DFT results

cubic Rb2CsRhF6 (Fm-3m, cubic)
functional: r²SCAN
calculated Eg: 2.8 eV

monoclinic GaNbO4 (C2/m, monoclinic), uniaxial strain ε = +0.75% along [100]
functional: HSE
calculated Eg: 5.2 eV

monoclinic CdBr3 (C2, monoclinic)
functional: TASK
calculated Eg: 3.0 eV

monoclinic C2H12F6N2Si (C2/c, monoclinic), at 3 gigapascals
functional: DD-RSH-CAM
calculated Eg: 13.5 eV